Simulation summary

| formula | symmetry | theory | modulus of rigidity [GPa] | E [GPa] |
|---|---|---|---|---|
| Ba4SrRh2Pd2Ge4H5F | Imm2 | GGA-PBEsol | 28 | 72 |
| Cr2C | Pnnm, orthorhombic | r2SCAN meta-GGA | 107 | 250 |
| CuIr4Ti4Li3Si4 | P-43m, cubic | r2SCAN meta-GGA | 81 | 213 |
| DyNiSn4 | Cmmm | r2SCAN meta-GGA | 33 | 85 |
| W3Ta4 | P6/mmm, hexagonal | r2SCAN meta-GGA | 84 | 225 |
| NaCuAl2Te4 | Pc | r2SCAN+rVV10 | 13 | 35 |
| Tc3Sc5B4 | Pmmm, orthorhombic | r2SCAN meta-GGA | 61 | 161 |
| GaAsSe | R-3m, rhombohedral | r2SCAN+rVV10 | 18 | 45 |
| Ti8CN7 | Fm-3m, cubic | r2SCAN meta-GGA | 205 | 498 |
| Be6Rh2Ni | P-3m1, trigonal | r2SCAN meta-GGA | 70 | 186 |
| BiNiO3 | P21/c | r2SCAN meta-GGA | 61 | 159 |
| NiMoB2O6 | R-3, rhombohedral | r2SCAN+U | 89 | 229 |